Simulation summary

[DFT (PBEsol)] Ca₃Ta₂Nb₄O₁₂ (Pmm2): net moment = 0.00 μB/atom
[r2SCAN meta-GGA] CdAu₂SnS₄ (P2/c): net moment = 0.00 μB/atom
[r²SCANh] CrGeRuO6 (P42nm): net moment = 0.00 μB/atom
[r²SCAN+rVV10] CaO₂ (C2/c): net moment = 0.00 μB/atom
[r2SCAN meta-GGA] Na₂W₂O₅N (P4/mmm): net moment = 0.00 μB/atom
[r2SCAN meta-GGA] MgZn₂O₃ (P6₃mc): net moment = 0.00 μB/atom
[DFT (PBEsol)] Tb₅Al₃ (P6₃/mcm) (remark: 4f moments left out): net moment = 0.00 μB/atom
[r2SCAN meta-GGA] La₂NiP₂ (P6₃/mmc): net moment = 0.00 μB/atom
[r2SCAN meta-GGA] MgTa₄O₁₁ (C2): net moment = 0.00 μB/atom
[r2SCAN meta-GGA] ordered LuI₀.₅Br₂.₅ (Fdd2): net moment = 0.00 μB/atom
[r2SCAN meta-GGA] La2O2Se (I4/mmm): net moment = 0.00 μB/atom
[r2SCAN meta-GGA] Ag₃PS₄ (Pmn2₁): net moment = 0.00 μB/atom
[r²SCAN+rVV10] Bi₂O₃F (Pn3̄m): net moment = 0.14 μB/atom
[r2SCAN meta-GGA] NaCaN (Pnma): net moment = 0.00 μB/atom
[r²SCANh] LaSiN₂F (C222₁): net moment = 0.00 μB/atom
[DFT (PBEsol)] Ti₇WN₈ (Fm3̄m): net moment = 0.00 μB/atom
[r²SCAN+rVV10] MgIn6As4Se4 (P-42m): net moment = 0.00 μB/atom
[r2SCAN meta-GGA] Ac₃Au₃As₄ (I4̄3d): net moment = 0.00 μB/atom
[r²SCAN+U] Nb2V2O5 (C2/m): net moment = 0.00 μB/atom
[r2SCAN meta-GGA] SiC₃ (F4̄3m): net moment = 0.00 μB/atom
[HSE06 hybrid DFT] LiZnInN₂ (P4̄m2): net moment = 0.00 μB/atom
[r²SCAN+rVV10] Ba₃CeSe₇ (Imm2): net moment = 0.00 μB/atom
[r²SCAN+rVV10] RbNbS2 (P63/mmc): net moment = 0.00 μB/atom
[r2SCAN meta-GGA] Si₂O(BO₃)₂ (C2): net moment = 0.00 μB/atom